With DFT (PBEsol), we obtain for α-lanthanum metaborate (ε_biax = +2.4% in the (001) plane) a maximum first-shell bond length around oxygen of 1.491 angstrom and a perpendicular strain ε⊥ along the (001) normal of -2.342 %.